Calculated properties

With DFT-r2SCAN, we obtain for the 24 In atoms in amorphous ternary oxide containing indium and zinc in a mole ratio of 1 to 2 (defect-free, quenched sample 7) (remark: not checked against measurements; a learned potential made the glass) a standard deviation of the initial-state In 1s core-level shift across atoms of 0.25 eV, a most negative In 1s core-level binding-energy shift from the average (initial-state approximation) of -0.43 eV and a most positive initial-state In 1s chemical shift from the average binding energy of these indium atoms of 0.53 eV. Calculations on the 48 In atoms in amorphous In-Zn oxide (In:Zn = 2:1) (defect-free, quenched sample 5) with DFT-r2SCAN (remark: not checked against measurements; a learned potential made the glass) yield a standard deviation of the initial-state In 1s core-level shift across atoms of 0.23 eV, a most negative In 1s core-level binding-energy shift from the average (initial-state approximation) of -0.42 eV and a most positive initial-state In 1s chemical shift from the average binding energy of these indium atoms of 0.57 eV.